r²SCAN+U run on Mg2FeGaAl2O8 in P2221 finished: crystal density = 4.22 g cm⁻³, decomposition energy (negative if stable) = 30 meV per atom